Calculated properties

At the PBE+D3(BJ) level, GaIn3Se3S (#156) (+2.4% (0001) biaxial strain, out-of-plane dimension fixed) shows an energy relative to the unstrained structure of 7.917 meV per atom and a mean in-plane stress σ∥ (positive = tensile) of 2.030 GPa.

According to DFT-PBEsol, AlGaNP (#156) (uniaxially strained by -3% along [11-20]) has an energy relative to the unstrained structure of 5.682 meV per atom and a stress along the uniaxial loading direction (positive for tension) of -4.083 GPa.